Simulation summary

Hf3Co6B3Si2Ge (No. 42) by r²SCAN -> distance from Hf to its farthest first-shell neighbor 3.066 Å
Hf3InP (No. 63), uniaxially strained by +0.8% along [010] by r²SCAN -> distance from Hf to its farthest first-shell neighbor 2.506 Å
HfMoSn2S8 (C2/m), -0.8% biaxial strain in the (001) plane by r²SCAN -> distance from Hf to its farthest first-shell neighbor 2.546 Å, out-of-plane strain normal to (001) 0.329 %
Ca2HfNb3Ir4 (No. 21) by r²SCAN -> distance from Hf to its farthest first-shell neighbor 2.647 Å